Calculated properties

When rhombohedral Bi₂Sb₂Se₃Te₃ [R3m] (R3m order with 20% unlike pairs) is calculated with r²SCAN+D3(BJ), the relative energy vs. the R3̄m ordering with 0% heteroatomic pairs is 6.901 meV/atom.